r²SCAN+U+rVV10 predicts that VBr2·2H2O (space group C2/m, no. 12) has a shortest O–H distance of 0.97 Å, a shortest V–O distance of 2.11 Å and a shortest H–Br distance of 2.37 Å. r2SCAN meta-GGA predicts that ZnCo2Nb (space group Fm-3m, no. 225) has a shear modulus of elasticity of 99.4 GPa, a Young's modulus of 252 GPa, a Poisson's ratio of 0.27, a mass density of 8.82 g/cc, a bulk modulus B of 179 GPa and an elastic anisotropy index Aᵁ of 0.54. r²SCAN+U shifted to the HSE06 gap gives PdNiLiF6 (space group P42nm, no. 102) a refractive index in the long-wavelength limit of 1.74, a high-frequency dielectric constant ε∞ of 3.01, a real part of the complex refractive index at 589 nm of 1.79, an optical birefringence (λ → ∞) of 0.078, an optical anisotropy Δn (589 nm) of 0.090 and a direct absorption onset at α = 1 μm⁻¹ of 2.69 eV. r2SCAN meta-GGA predicts that Y6As5Se (space group C2/m, no. 12) has an EFG tensor eigenvalue Vzz for Se of 0.13 ×10²¹ V/m² and a selenium electric field gradient (EFG) asymmetry parameter of 0.30. r2SCAN meta-GGA gives YLaCa2 (space group P4mm, no. 99) a bulk modulus K of 23 GPa. r2SCAN meta-GGA predicts that AgPd5As (space group P4/mmm, no. 123) has an absorption cross section per particle volume (C_abs/V) for a small sphere immersed in water, 400 to 700 nm of 18 μm²/μm³ and an absorption cross section per particle volume (C_abs/V) for a small sphere immersed in water, 700 to 1350 nm of 5.0 μm²/μm³. r²SCAN+rVV10 gives MoNb3SeS7 (space group R3m, no. 160) a bulk modulus K of 53 GPa. r²SCAN+U+rVV10 predicts that MoSe6ICl6 (space group P-1, no. 2) has an electron effective mass for density of states calculations of 3.8 mₑ, a conduction band effective density of states Nc at 300 K of 1.9e+20 cm⁻³, a splitting between the lowest CB and the next like-spin CB of 0.03 eV, a separation between the spin-up and spin-down conduction band minima of 0.93 eV, an effective mass of a hole (m*h) of 1.9 mₑ and a valence-band density-of-states effective mass of 2.2 mₑ.